Calculated properties

1. Pd₄Ti₃Zn₄ [Immm, No. 71]: r2SCAN bulk modulus 150 GPa